Simulation summary

Pt$_2$AgGa [P4/mmm, No. 123], substitutional silicon impurity at the gallium site, site fraction 1/8; BLYP (remark: doubtful: it includes the strain energy of another functional's geometry); substitution energy: 0.24 eV